Relaxed structures from a DFT study of interstitial O near the interface of amorphous HfO2 on amorphous In2O3

They can include metastable forms and reference structures, such as a clean host or a free molecule. Learned potentials proposed many of the starting structures, and made any amorphous part.

A periodic cell (Hf40In52O159, charge +1, net moment 1 μB), relaxed in r2SCAN:
251
Lattice="11 0 0 0 11 0 0 0 26.2338" pbc="T T T"
Hf 5.411 5.418 0.075
O 10.912 9.644 0.112
O 9.471 7.116 0.153
Hf 7.674 8.121 0.203
O 1.518 1.123 0.33
O 5.806 9.421 0.26
In 9.415 0.098 0.517
O 10.806 4.68 0.69
O 3.82 6.411 0.702
O 7.455 1.147 0.848
O 2.628 3.817 0.909
In 1.651 5.826 0.866
O 2.82 9.956 1.05
In 0.686 2.862 1.161
In 4.114 8.373 1.272
In 5.652 0.266 1.391
O 9.927 1.818 1.603
O 8.634 9.43 1.606
O 3.987 1.514 1.687
O 5.798 4.471 1.748
O 6.727 7.293 1.848
In 8.043 2.943 1.911
In 10.773 8.63 2.057
O 1.53 7.537 2.185
In 2.252 0.347 2.472
In 3.963 3.558 2.548
O 8.28 4.693 3.005
O 1.24 5.072 3.027
O 1.265 2.096 3.079
O 5.81 2.458 3.184
O 0.353 10.343 3.235
O 5.986 10.3 3.236
O 4.171 8.073 3.325
In 7.47 8.742 3.278
In 6.45 5.747 3.412
In 10.168 5.438 3.478
O 9.669 7.535 3.503
In 10.356 1.306 3.716
O 8.329 1.817 3.743
O 4.306 5.318 3.862
In 2.526 6.75 3.9
O 5.92 2.458 4.506
O 3.409 2.867 4.503
O 10.384 3.423 4.462
O 2.853 10.838 4.471
In 6.965 0.536 4.667
In 1.47 3.664 4.683
O 6.984 7.305 4.729
O 8.284 9.869 4.948
In 4.369 9.324 4.976
In 1.073 9.954 5.402
O 2.408 8.278 5.464
In 8.546 3.519 5.555
In 4.702 4.123 5.634
O 6.744 4.716 5.557
O 1.671 5.646 5.625
O 9.594 5.657 5.609
In 9.063 7.696 5.617
O 10.727 0.673 5.694
O 5.26 0.134 5.932
In 3.325 1.23 6.011
O 7.822 1.625 6.381
O 10.534 8.981 6.525
O 1.824 2.788 6.62
In 9.069 10.702 6.736
O 4.87 8.293 6.772
In 6.285 6.54 6.866
In 0.001 5.177 7.1
O 4.444 5.538 7.121
In 2.877 6.94 7.13
O 4.503 2.623 7.195
O 2.018 0.029 7.291
O 7.844 7.871 7.3
O 9.879 3.315 7.378
In 0.365 1.649 7.569
In 6.157 1.362 7.652
O 1.829 5.15 8.209
O 7.487 10.673 8.21
O 10.273 0.069 8.447
In 5.883 9.278 8.394
In 3.009 3.509 8.479
O 10.365 6.67 8.466
O 7.532 5.085 8.555
In 0.221 8.949 8.624
O 1.924 7.794 8.723
O 4.678 0.089 8.752
In 8.361 7.031 9.174
O 6.039 7.329 9.155
In 8.807 3.492 9.292
In 2.627 0.184 9.431
O 1.597 2.089 9.374
O 6.668 2.366 9.444
O 9.492 8.842 9.81
O 10.598 4.326 9.915
In 0.96 6.005 9.868
In 6.094 4.535 10.001
In 8.744 10.824 10.006
O 4.117 4.081 10.115
O 1.306 9.913 10.366
In 5.584 0.804 10.623
O 9.376 1.801 10.599
O 6.355 9.804 10.578
In 0.397 2.84 11.109
O 3.618 0.868 11.22
O 7.852 4.21 11.231
In 5.652 7.821 11.208
O 7.92 7.204 11.262
O 3.539 7.305 11.273
O 0.454 7.139 11.517
O 1.696 4.71 11.57
O 5.742 5.74 11.757
In 2.003 8.589 11.812
In 9.644 8.227 11.892
In 3.687 5.287 11.958
O 8.835 10.235 12.081
O 6.685 1.111 12.314
In 8.239 2.532 12.358
O 1.063 1.684 12.784
O 10.192 3.666 12.834
In 7.696 5.714 12.771
In 3.147 1.998 12.87
In 0.228 5.487 13.013
O 4.354 3.601 13.148
O 5.757 8.608 13.192
In 6.991 10.242 13.207
O 0.132 9.033 13.336
O 9.487 6.732 13.479
O 3.053 9.012 13.55
In 10.096 10.772 13.688
O 9.199 1.587 13.988
O 7.126 3.423 14.1
O 3.987 6.037 14.211
O 1.429 4.083 14.325
Hf 0.111 2.641 14.542
O 3.635 0.916 14.558
O 6.734 5.936 14.605
Hf 4.453 8.073 14.747
O 8.704 9.325 14.663
Hf 5.332 4.284 14.799
O 0.791 6.511 14.788
In 2.156 10.396 14.776
O 6.819 0.334 15.102
O 0.437 0.53 15.148
Hf 10.419 7.959 15.177
Hf 7.883 2.211 15.592
O 9.614 3.605 15.63
Hf 2.399 5.503 15.557
O 6.151 8.399 15.821
O 1.139 8.856 15.771
O 3.521 3.818 15.937
O 3.791 9.735 16.086
Hf 4.846 0.602 16.189
O 5.843 2.592 16.237
O 9.187 6.514 16.304
Hf 7.093 6.79 16.445
O 3.303 7.194 16.366
O 9.068 0.792 16.547
Hf 7.988 10.044 16.49
O 0.83 2.437 16.59
O 5.623 5.334 16.711
O 9.957 9.332 16.895
Hf 9.349 4.699 17.275
Hf 0.029 0.76 17.39
O 1.693 5.059 17.399
Hf 2.224 8.527 17.413
O 6.182 10.69 17.449
O 7.975 3.209 17.463
O 3.563 1.147 17.602
Hf 2.495 3.107 17.632
O 7.747 8.338 17.788
O 1.437 10.4 17.917
Hf 6.174 3.96 17.996
O 7.586 5.584 18.244
O 0.607 7.484 18.162
O 4.337 3.389 18.548
O 10.548 4.433 18.797
Hf 9.839 8.597 18.796
O 8.404 10.368 18.797
O 10.004 1.541 19.027
O 1.418 1.661 18.951
Hf 6.492 9.662 19.119
O 3.105 9.019 19.263
Hf 2.848 0.14 19.37
Hf 1.151 5.811 19.382
O 5.754 7.831 19.434
O 2.053 3.868 19.639
O 3.1 6.232 19.612
O 4.91 10.769 19.836
O 9.037 7.122 19.88
Hf 0.163 2.909 20.129
O 6.057 4.463 20.075
Hf 7.09 6.394 20.186
O 10.409 9.847 20.258
Hf 8.873 0.571 20.41
O 7.136 1.768 20.536
Hf 4 3.642 20.498
Hf 3.962 7.629 20.574
O 0.489 7.377 20.705
O 3.539 1.678 20.813
O 7.12 10.213 21.047
O 0.21 4.887 21.21
O 1.826 10.717 21.202
O 9.497 2.476 21.332
O 8.337 5.132 21.306
Hf 5.557 0.743 21.508
O 5.433 6.61 21.588
Hf 0.782 9.063 21.744
Hf 7.37 3.458 21.762
Hf 9.829 6.514 21.832
O 7.754 7.614 21.936
O 0.963 2.441 22.022
O 3.104 4.69 21.951
O 5.294 2.815 22.108
O 2.738 7.983 22.137
O 9.265 0.11 22.366
O 4.208 10.759 22.604
O 9.962 8.515 22.652
Hf 2.407 1.025 22.765
Hf 7.996 9.542 22.883
Hf 1.226 4.404 23.045
O 6.407 4.7 23.216
Hf 10.118 1.779 23.29
O 0.476 6.403 23.309
O 6.671 0.291 23.449
O 8.107 2.709 23.433
Hf 6.569 6.703 23.376
Hf 4.353 4.349 23.546
O 6.195 8.734 23.713
O 0.731 0.583 23.844
O 2.889 2.791 23.789
O 8.982 6.314 23.84
O 1.123 9.001 23.862
O 10.68 3.631 24.127
Hf 2.589 7.264 24.095
O 4.62 6.325 24.18
O 2.477 5.206 24.432
Hf 4.993 10.25 24.451
O 3.156 0.364 24.651
Hf 10.433 7.869 24.687
O 8.616 9.116 24.846
O 9.104 1.08 24.989
Hf 7.241 1.886 25.047
O 3.489 8.845 25.036
O 4.945 3.695 25.396
In 9.377 4.899 25.385
O 5.394 1.003 25.544
O 6.862 6.523 25.489
Hf 1.738 10.211 25.5
O 1.211 7.297 25.661
In 3.414 2.144 25.862
O 7.863 3.629 26.073

A periodic cell (Hf40In52O159, charge +1, net moment 1 μB), relaxed in r2SCAN:
251
Lattice="11 0 0 0 11 0 0 0 26.2338" pbc="T T T"
Hf 5.49 5.448 0.148
O 10.909 9.682 0.089
O 9.534 7.243 0.208
Hf 7.693 8.218 0.152
O 5.901 9.534 0.237
O 1.496 1.047 0.437
O 10.972 4.678 0.504
In 9.526 0.221 0.577
In 1.78 5.819 0.716
O 3.906 6.456 0.745
O 7.564 1.243 0.778
O 2.763 3.775 1
O 2.85 9.727 1.109
In 0.805 2.927 1.312
In 5.806 0.392 1.48
In 4.441 8.385 1.451
O 8.6 9.478 1.599
O 3.953 1.374 1.668
O 9.959 1.985 1.67
In 8.067 3.203 1.665
O 5.933 4.33 1.763
O 6.556 7.327 1.798
In 10.672 8.519 1.956
O 1.278 7.256 2.256
In 2.253 0.201 2.449
In 4.196 3.29 2.621
O 8.37 4.945 2.765
O 1.152 4.801 3.009
O 1.341 1.964 3.166
O 5.815 10.041 3.159
O 0.302 10.245 3.175
O 5.868 1.925 3.256
In 7.489 8.681 3.29
In 6.448 5.677 3.423
O 4.061 7.88 3.415
In 10.206 5.454 3.514
O 8.328 1.04 3.583
O 7.925 2.428 3.636
O 9.573 7.574 3.558
In 10.427 1.252 3.712
O 4.308 5.138 3.834
In 2.46 6.568 3.873
O 10.309 3.29 4.508
O 2.759 10.707 4.502
In 6.587 0.444 4.645
O 3.498 2.688 4.574
In 1.476 3.524 4.689
O 6.911 7.215 4.747
In 4.234 9.174 5.013
O 8.013 9.781 5.044
In 0.955 9.81 5.317
O 6.689 4.577 5.481
O 2.283 8.141 5.472
O 1.621 5.509 5.595
O 9.547 5.59 5.616
O 10.687 0.585 5.688
In 8.516 3.498 5.652
In 4.683 4.016 5.659
In 8.974 7.642 5.656
O 5.09 0.004 6.014
In 3.221 1.103 6.07
O 7.608 1.598 6.227
O 10.437 8.938 6.517
O 1.765 2.7 6.635
In 8.961 10.701 6.655
O 4.77 8.198 6.815
In 6.212 6.478 6.863
In 10.964 5.086 7.105
O 4.397 5.459 7.103
In 2.819 6.872 7.144
O 4.437 2.542 7.238
O 7.75 7.807 7.325
O 9.814 3.221 7.408
O 1.929 10.938 7.375
In 0.32 1.551 7.593
In 6.096 1.318 7.685
O 1.795 5.103 8.2
O 7.419 10.652 8.155
O 10.152 0.027 8.416
O 10.305 6.596 8.431
In 5.851 9.224 8.381
In 2.969 3.462 8.509
O 7.48 5.029 8.531
In 0.187 8.973 8.6
O 1.843 7.745 8.723
O 4.644 0.021 8.806
In 8.33 6.976 9.176
O 5.988 7.289 9.188
In 8.765 3.441 9.32
O 1.559 2.051 9.392
In 2.603 0.152 9.481
O 6.637 2.322 9.463
In 0.903 5.99 9.849
O 9.465 8.793 9.792
O 10.571 4.286 9.891
In 6.064 4.517 10.017
In 8.649 10.76 9.996
O 4.087 4.074 10.121
O 1.264 9.886 10.384
O 6.441 9.796 10.545
O 9.343 1.751 10.607
In 5.57 0.754 10.662
In 0.37 2.826 11.114
O 7.833 4.182 11.225
In 5.667 7.808 11.228
O 3.603 0.864 11.25
O 7.915 7.162 11.264
O 3.539 7.316 11.291
O 0.437 7.117 11.516
O 1.677 4.701 11.552
O 5.734 5.721 11.773
In 1.98 8.572 11.836
In 9.634 8.209 11.883
In 3.667 5.292 11.958
O 8.85 10.217 12.081
O 6.675 1.08 12.345
In 8.224 2.504 12.36
O 1.046 1.67 12.787
O 10.184 3.668 12.829
In 7.702 5.678 12.786
In 3.133 2.022 12.886
In 0.223 5.485 13.015
O 4.354 3.614 13.152
O 5.766 8.63 13.182
O 0.142 9.025 13.322
In 7.04 10.232 13.264
O 9.482 6.735 13.483
O 3.062 9.031 13.553
In 10.152 10.799 13.634
O 9.209 1.588 13.99
O 7.146 3.456 14.086
O 3.992 6.053 14.207
O 1.443 4.087 14.311
O 3.645 0.945 14.57
Hf 0.116 2.653 14.55
O 6.737 5.963 14.608
Hf 4.463 8.089 14.745
O 8.73 9.362 14.668
Hf 5.338 4.311 14.799
O 0.796 6.521 14.78
In 2.18 10.42 14.787
O 6.842 0.365 15.12
O 0.45 0.544 15.144
Hf 10.434 7.984 15.173
Hf 7.902 2.242 15.594
O 9.631 3.633 15.626
Hf 2.406 5.522 15.554
O 6.164 8.426 15.81
O 1.158 8.87 15.76
O 3.539 3.845 15.934
O 3.813 9.758 16.087
Hf 4.871 0.628 16.191
O 5.864 2.625 16.231
O 9.206 6.542 16.301
Hf 7.111 6.823 16.446
O 3.317 7.212 16.358
Hf 8.022 10.085 16.502
O 9.09 0.835 16.554
O 0.859 2.459 16.582
O 5.641 5.366 16.714
O 9.99 9.372 16.895
Hf 9.371 4.731 17.278
Hf 0.056 0.785 17.387
O 1.714 5.082 17.398
Hf 2.248 8.556 17.406
O 7.995 3.242 17.462
O 6.204 10.72 17.457
O 3.604 1.184 17.608
Hf 2.524 3.134 17.64
O 7.774 8.372 17.776
O 1.477 10.434 17.899
Hf 6.198 3.998 18
O 7.614 5.618 18.244
O 0.634 7.513 18.158
O 4.362 3.438 18.553
O 10.575 4.471 18.797
Hf 9.877 8.632 18.797
O 8.431 10.399 18.793
O 1.452 1.693 18.945
O 10.038 1.577 19.011
Hf 6.52 9.688 19.12
O 3.126 9.045 19.249
Hf 2.879 0.171 19.37
Hf 1.178 5.845 19.385
O 5.786 7.853 19.412
O 2.086 3.904 19.644
O 3.132 6.252 19.614
O 9.064 7.168 19.882
O 4.927 10.773 19.851
Hf 0.201 2.942 20.125
O 6.086 4.504 20.078
Hf 7.123 6.43 20.194
O 10.459 9.893 20.238
Hf 8.896 0.619 20.395
O 7.158 1.81 20.525
Hf 4.028 3.691 20.508
Hf 3.996 7.662 20.555
O 0.517 7.419 20.701
O 3.601 1.719 20.786
O 7.14 10.253 21.042
O 0.253 4.933 21.21
O 1.879 10.762 21.201
O 9.544 2.502 21.305
O 8.382 5.17 21.307
Hf 5.573 0.789 21.498
O 5.466 6.662 21.581
Hf 0.823 9.114 21.735
Hf 7.395 3.502 21.753
Hf 9.87 6.559 21.834
O 7.786 7.644 21.941
O 1.032 2.486 21.999
O 3.148 4.74 21.985
O 5.324 2.858 22.121
O 2.77 8.032 22.108
O 9.293 0.138 22.339
O 10.001 8.562 22.641
O 4.242 10.857 22.65
Hf 2.433 1.058 22.8
Hf 8.025 9.575 22.86
Hf 1.281 4.447 23.04
O 6.445 4.744 23.211
Hf 10.169 1.796 23.264
O 0.526 6.448 23.322
O 8.146 2.712 23.381
Hf 6.579 6.752 23.384
O 6.727 0.327 23.465
Hf 4.403 4.377 23.586
O 6.225 8.784 23.709
O 0.758 0.623 23.812
O 2.926 2.823 23.818
O 1.164 9.055 23.841
O 9.041 6.387 23.854
O 10.705 3.661 24.036
Hf 2.642 7.317 24.064
O 4.642 6.365 24.164
O 2.485 5.254 24.499
Hf 5.031 10.303 24.494
O 3.156 0.376 24.729
Hf 10.48 7.946 24.682
O 8.637 9.14 24.814
O 9.187 1.109 24.979
Hf 7.297 1.857 24.979
O 3.566 8.882 24.957
In 9.486 4.919 25.292
O 4.954 3.777 25.44
O 6.889 6.58 25.491
O 5.431 1.083 25.558
Hf 1.819 10.123 25.581
O 1.3 7.449 25.668
In 3.433 2.152 25.893
O 7.879 3.737 25.888

A periodic cell (Hf40In52O159), relaxed in r2SCAN:
251
Lattice="11 0 0 0 11 0 0 0 26.2338" pbc="T T T"
Hf 5.241 5.531 0.042
O 3.62 6.637 0.336
O 9.514 7.212 0.302
Hf 7.742 8.206 0.297
O 5.76 9.469 0.281
O 10.891 4.571 0.439
O 1.024 0.881 0.525
In 9.786 0.239 0.624
O 7.687 0.907 0.736
In 1.633 5.746 0.787
O 2.69 3.72 0.944
O 2.674 9.757 1.071
In 0.735 2.89 1.338
In 5.719 0.347 1.406
In 4.167 8.38 1.358
O 3.756 1.269 1.55
O 5.584 4.225 1.657
O 8.765 9.544 1.665
O 9.884 1.99 1.886
In 10.688 8.453 1.945
In 7.897 2.881 2.005
O 6.854 7.639 1.999
O 5.2 5.562 2.165
O 1.459 7.396 2.17
In 2.092 0.188 2.454
O 6.082 2.015 2.665
In 4.093 2.995 2.719
O 8.243 4.776 2.935
O 1.035 4.88 2.857
O 0.21 10.274 3.147
O 1.402 2.041 3.24
O 4.17 7.682 3.334
O 5.659 10.257 3.302
In 7.52 9.195 3.353
In 6.726 6.115 3.507
In 10.137 5.392 3.571
O 9.86 7.501 3.7
In 2.385 6.543 3.833
In 10.273 1.456 3.904
O 8.252 2.089 4.082
O 3.506 4.529 4.14
O 2.714 10.64 4.505
In 6.376 0.987 4.576
In 1.573 3.672 4.644
O 4.354 2.039 4.67
O 10.444 3.486 4.694
O 7.093 7.715 4.739
In 4.302 9.142 4.851
O 7.988 10.513 4.912
In 0.859 9.704 5.12
O 2.268 8.127 5.338
O 6.468 5.04 5.389
In 8.32 3.617 5.54
O 9.251 5.541 5.649
O 1.298 5.651 5.553
O 10.724 0.555 5.712
In 8.984 7.581 5.713
In 4.825 3.773 5.792
In 3.224 0.932 6.154
O 6.707 2.424 6.232
O 5.135 10.758 6.208
O 1.833 2.619 6.435
O 10.403 8.952 6.49
O 4.648 7.979 6.638
In 9.004 10.6 6.68
In 10.785 4.995 7.003
In 2.668 6.801 7.02
In 6.064 6.407 7.106
O 4.217 5.258 7.204
O 7.634 7.956 7.28
O 9.651 3.155 7.401
In 0.341 1.63 7.539
O 4.228 2.394 7.461
O 1.893 10.927 7.591
In 6.003 1.391 7.875
In 5.745 9.359 7.921
O 1.596 5.074 8.12
O 7.419 10.803 8.1
O 10.111 6.509 8.293
O 10.139 0.136 8.412
In 2.972 3.644 8.527
O 7.309 5.172 8.576
O 1.72 7.737 8.607
In 0.374 9.294 8.599
O 4.704 10.985 9.023
In 8.293 7.168 9.122
O 5.913 7.641 9.12
In 8.702 3.507 9.328
O 1.517 2.189 9.357
In 2.662 0.364 9.609
O 6.63 2.406 9.605
In 0.724 6.085 9.715
O 9.578 8.878 9.717
O 10.464 4.374 9.95
In 8.624 10.817 10.004
In 6.041 4.514 10.148
O 4.049 4.217 10.166
O 1.35 10.005 10.455
O 9.332 1.821 10.623
O 6.666 10.01 10.843
In 5.58 0.834 10.874
In 0.355 2.896 11.083
O 7.919 7.319 11.197
In 5.666 8.006 11.17
O 7.84 4.279 11.284
O 3.561 7.426 11.258
O 3.598 1.14 11.351
O 1.667 4.739 11.524
O 0.459 7.161 11.452
O 5.735 5.897 11.73
In 9.691 8.278 11.829
In 1.997 8.609 11.866
In 3.658 5.412 11.959
O 9.031 10.295 12.067
In 8.283 2.601 12.419
O 6.739 1.198 12.505
O 0.952 1.597 12.733
In 7.668 5.862 12.74
O 10.228 3.685 12.861
In 0.225 5.511 12.943
In 3.031 2.231 13.057
O 4.45 3.693 13.109
O 5.826 8.671 13.194
In 7.189 10.255 13.216
In 10.504 0.003 13.311
O 0.212 9.052 13.302
O 9.502 6.788 13.408
O 3.117 9.066 13.563
O 9.271 1.572 14.007
O 7.208 3.498 14.159
O 1.596 3.926 14.219
O 3.977 6.081 14.159
O 3.639 0.998 14.609
Hf 0.115 2.656 14.604
O 6.711 6.026 14.572
O 0.781 6.433 14.739
Hf 4.524 8.089 14.721
O 8.737 9.279 14.677
Hf 5.397 4.319 14.794
In 2.239 10.408 14.853
O 6.892 0.348 15.139
O 0.5 0.535 15.133
Hf 10.44 8.028 15.13
Hf 2.429 5.505 15.519
Hf 7.934 2.206 15.6
O 9.681 3.65 15.64
O 1.202 8.803 15.747
O 6.174 8.422 15.848
O 3.586 3.847 15.913
O 3.869 9.741 16.09
Hf 4.922 0.614 16.194
O 5.899 2.603 16.239
O 9.236 6.544 16.27
O 3.349 7.173 16.34
Hf 7.15 6.83 16.439
Hf 8.071 10.067 16.476
O 9.129 0.827 16.577
O 0.874 2.432 16.601
O 5.696 5.356 16.696
O 10.047 9.384 16.903
Hf 9.392 4.743 17.284
Hf 0.082 0.726 17.386
O 1.736 5.052 17.361
Hf 2.276 8.488 17.418
O 8.039 3.231 17.458
O 6.246 10.706 17.472
O 3.651 1.155 17.62
Hf 2.56 3.1 17.616
O 7.82 8.356 17.763
O 1.538 10.386 17.863
Hf 6.245 3.988 17.989
O 7.645 5.614 18.246
O 0.65 7.471 18.16
O 4.401 3.425 18.512
O 10.603 4.431 18.776
Hf 9.896 8.599 18.803
O 8.468 10.357 18.808
O 1.482 1.631 18.941
O 10.07 1.52 19.02
Hf 6.556 9.642 19.113
O 3.155 8.994 19.257
Hf 2.912 0.112 19.369
Hf 1.209 5.798 19.374
O 5.821 7.808 19.438
O 2.121 3.851 19.595
O 3.149 6.247 19.586
O 9.055 7.163 19.901
O 4.959 10.708 19.881
Hf 0.228 2.891 20.104
O 6.122 4.455 20.071
Hf 7.128 6.378 20.243
O 10.497 9.848 20.246
Hf 8.933 0.56 20.408
Hf 4.078 3.615 20.468
O 7.197 1.753 20.557
Hf 4.02 7.611 20.595
O 0.525 7.366 20.697
O 3.639 1.661 20.781
O 7.173 10.196 21.043
O 0.292 4.873 21.16
O 1.925 10.687 21.207
O 9.563 2.458 21.315
O 8.438 5.097 21.282
Hf 5.626 0.731 21.518
O 5.485 6.608 21.621
Hf 7.47 3.439 21.795
Hf 9.883 6.506 21.841
Hf 0.852 9.041 21.756
O 3.18 4.688 21.887
O 1.053 2.409 21.967
O 7.805 7.566 21.987
O 5.378 2.826 22.1
O 2.784 7.948 22.15
O 9.319 0.084 22.353
O 10.003 8.495 22.648
O 4.251 10.865 22.697
Hf 2.481 1.037 22.779
Hf 8.033 9.532 22.884
Hf 1.303 4.41 22.988
O 6.519 4.732 23.197
Hf 10.22 1.736 23.262
O 0.479 6.353 23.279
O 6.762 0.277 23.467
O 8.217 2.708 23.471
Hf 4.454 4.367 23.473
Hf 6.651 6.727 23.481
O 2.972 2.808 23.731
O 6.174 8.76 23.677
O 0.82 0.529 23.803
O 8.982 6.279 23.921
O 1.149 8.948 23.857
O 10.753 3.599 24.003
O 4.709 6.316 24.192
Hf 2.635 7.27 24.165
O 2.553 5.203 24.366
Hf 5.034 10.277 24.518
Hf 10.435 7.86 24.714
O 3.151 0.457 24.813
O 8.579 9.037 24.804
O 3.505 8.937 24.946
O 9.342 1.059 24.989
Hf 7.42 1.746 25.085
O 4.949 3.783 25.341
In 9.379 4.695 25.272
Hf 1.731 10.174 25.491
O 5.487 1.079 25.562
O 6.823 6.584 25.644
O 1.183 7.239 25.624
In 3.536 2.252 25.83
O 7.889 3.508 26.124
O 10.89 9.505 26.209

A periodic cell (Hf40In52O159, charge +2, net moment 2 μB), relaxed in r2SCAN:
251
Lattice="11 0 0 0 11 0 0 0 26.2338" pbc="T T T"
Hf 5.411 5.41 0.077
O 9.477 7.106 0.15
O 10.915 9.635 0.104
Hf 7.68 8.116 0.211
O 1.525 1.116 0.326
O 5.815 9.412 0.252
In 9.421 0.096 0.519
O 10.815 4.675 0.687
O 3.822 6.409 0.697
O 7.46 1.147 0.85
O 2.638 3.813 0.906
In 1.655 5.824 0.876
O 2.829 9.95 1.05
In 0.694 2.857 1.158
In 4.125 8.368 1.275
In 5.66 0.258 1.386
O 9.934 1.816 1.603
O 8.642 9.426 1.605
O 3.997 1.507 1.681
O 5.803 4.461 1.747
In 8.05 2.941 1.914
O 6.729 7.288 1.853
In 10.778 8.631 2.062
O 1.531 7.537 2.188
In 2.26 0.344 2.471
In 3.968 3.548 2.549
O 8.284 4.688 3.013
O 1.242 5.073 3.03
O 1.274 2.095 3.076
O 5.813 2.45 3.191
O 0.358 10.344 3.234
O 5.993 10.29 3.232
O 4.175 8.063 3.325
In 7.482 8.732 3.282
In 6.452 5.74 3.411
In 10.17 5.441 3.482
O 9.665 7.539 3.505
In 10.366 1.308 3.716
O 8.337 1.818 3.746
O 4.311 5.311 3.866
In 2.529 6.748 3.902
O 5.923 2.45 4.514
O 3.413 2.862 4.506
O 10.392 3.425 4.465
O 2.859 10.834 4.471
In 6.972 0.529 4.657
In 1.477 3.664 4.682
O 6.988 7.295 4.734
In 4.372 9.319 4.97
O 8.285 9.861 4.956
In 1.075 9.95 5.399
In 8.55 3.512 5.545
O 2.408 8.277 5.466
In 4.702 4.12 5.639
O 6.747 4.704 5.562
O 1.681 5.643 5.629
O 9.594 5.662 5.611
In 9.065 7.7 5.625
O 10.735 0.673 5.695
O 5.27 0.124 5.932
In 3.329 1.226 6.007
O 7.836 1.612 6.378
O 10.534 8.984 6.53
O 1.829 2.789 6.624
In 9.071 10.706 6.738
In 6.294 6.53 6.843
O 4.87 8.277 6.761
In 0.004 5.185 7.095
O 4.454 5.53 7.138
In 2.885 6.94 7.131
O 4.503 2.614 7.198
O 2.024 0.028 7.293
O 7.829 7.883 7.305
O 9.879 3.323 7.38
In 6.165 1.362 7.632
In 0.367 1.654 7.566
O 1.828 5.152 8.213
O 7.487 10.676 8.235
O 10.277 0.074 8.447
In 5.89 9.28 8.363
In 3.007 3.51 8.474
O 10.356 6.682 8.464
O 7.522 5.113 8.558
In 0.217 8.947 8.622
O 4.694 0.071 8.746
O 1.925 7.795 8.726
In 8.35 7.05 9.181
O 6.034 7.375 9.183
In 8.809 3.513 9.284
In 2.628 0.169 9.416
O 1.601 2.086 9.379
O 6.679 2.387 9.415
O 9.484 8.855 9.816
O 10.594 4.341 9.929
In 0.953 6.02 9.859
In 6.085 4.541 9.988
In 8.764 10.845 10.009
O 4.113 4.063 10.124
O 1.294 9.92 10.368
In 5.595 0.84 10.584
O 9.382 1.817 10.601
O 6.363 9.846 10.687
In 0.411 2.849 11.103
O 3.631 0.837 11.199
O 7.841 4.222 11.224
In 5.628 7.843 11.218
O 7.912 7.218 11.282
O 3.519 7.327 11.315
O 0.426 7.148 11.513
O 1.693 4.728 11.571
O 5.728 5.754 11.747
In 1.966 8.604 11.829
In 3.679 5.295 11.946
In 9.624 8.249 11.888
O 8.807 10.263 12.098
O 6.632 1.198 12.313
In 8.245 2.546 12.348
O 1.123 1.762 12.813
In 3.21 1.977 12.835
O 10.188 3.672 12.83
In 7.672 5.71 12.764
In 0.225 5.505 12.986
In 6.901 10.283 13.098
O 4.335 3.627 13.158
O 5.71 8.619 13.217
O 0.08 9.033 13.341
O 9.478 6.704 13.492
O 2.976 9.011 13.598
In 10.022 10.742 13.748
O 9.206 1.601 13.983
O 7.124 3.436 14.106
O 3.992 6.046 14.244
O 1.325 4.193 14.378
O 3.675 0.908 14.541
Hf 0.097 2.645 14.525
O 6.737 5.942 14.61
O 0.86 6.648 14.736
Hf 4.424 8.073 14.748
O 8.654 9.257 14.671
Hf 5.324 4.29 14.803
In 2.159 10.441 14.804
O 6.826 0.321 15.076
O 0.425 0.506 15.145
Hf 10.297 7.888 15.143
Hf 7.873 2.213 15.582
O 9.599 3.589 15.642
Hf 2.394 5.513 15.572
O 1.057 8.799 15.798
O 3.498 3.821 15.926
O 6.075 8.372 15.87
O 3.734 9.745 16.117
Hf 4.852 0.61 16.191
O 5.83 2.587 16.229
O 9.183 6.482 16.297
Hf 7.065 6.783 16.449
O 3.252 7.225 16.376
O 9.079 0.78 16.521
Hf 7.98 10.054 16.472
O 0.84 2.428 16.567
O 5.601 5.33 16.717
O 10.01 9.315 16.849
Hf 9.331 4.674 17.292
Hf 0.03 0.772 17.389
O 1.679 5.064 17.402
O 6.191 10.687 17.433
O 7.958 3.185 17.471
Hf 2.274 8.522 17.517
O 3.568 1.157 17.6
Hf 2.489 3.114 17.633
O 7.783 8.341 17.745
O 1.452 10.39 17.855
Hf 6.168 3.956 18.003
O 7.579 5.579 18.238
O 0.625 7.502 18.197
O 4.329 3.395 18.544
O 10.546 4.425 18.799
Hf 9.848 8.592 18.793
O 8.425 10.362 18.77
O 1.419 1.652 18.941
O 10.005 1.546 19.017
Hf 6.506 9.662 19.112
O 3.133 9.043 19.292
Hf 2.87 0.162 19.38
Hf 1.147 5.807 19.402
O 5.772 7.832 19.423
O 2.059 3.869 19.638
O 3.087 6.284 19.578
O 4.934 10.781 19.82
O 9.041 7.128 19.867
Hf 0.167 2.906 20.137
O 6.058 4.454 20.074
Hf 7.097 6.386 20.195
O 10.422 9.841 20.245
Hf 8.88 0.566 20.405
O 7.147 1.76 20.53
Hf 4.011 3.625 20.503
Hf 3.984 7.618 20.601
O 0.491 7.368 20.727
O 3.54 1.668 20.804
O 7.142 10.202 21.029
O 0.216 4.878 21.21
O 1.829 10.714 21.191
O 9.504 2.465 21.33
O 8.352 5.119 21.288
Hf 5.577 0.731 21.517
O 5.446 6.603 21.583
Hf 7.381 3.449 21.759
Hf 9.83 6.51 21.843
Hf 0.788 9.06 21.753
O 3.119 4.694 21.936
O 7.765 7.598 21.933
O 0.972 2.435 22.018
O 5.302 2.798 22.102
O 2.743 7.974 22.14
O 9.273 0.101 22.357
O 4.21 10.749 22.593
O 9.967 8.512 22.655
Hf 2.411 1.016 22.767
Hf 8.004 9.534 22.884
Hf 1.232 4.395 23.049
O 6.412 4.694 23.197
Hf 10.121 1.768 23.294
O 0.465 6.387 23.321
O 6.675 0.279 23.428
O 8.111 2.7 23.429
Hf 6.591 6.692 23.392
Hf 4.36 4.345 23.544
O 6.196 8.725 23.694
O 0.735 0.573 23.839
O 2.894 2.787 23.78
O 8.967 6.303 23.836
O 1.132 8.992 23.863
O 10.686 3.621 24.125
Hf 2.598 7.259 24.105
O 4.634 6.317 24.179
O 2.49 5.2 24.422
Hf 4.999 10.239 24.445
O 3.164 0.358 24.647
Hf 10.44 7.869 24.694
O 8.612 9.103 24.842
O 9.104 1.069 24.985
O 3.499 8.84 25.035
Hf 7.245 1.89 25.053
O 4.959 3.685 25.389
In 9.387 4.898 25.388
O 5.406 0.992 25.534
O 6.866 6.516 25.497
Hf 1.746 10.206 25.506
O 1.22 7.291 25.663
In 3.424 2.138 25.861
O 7.872 3.625 26.072
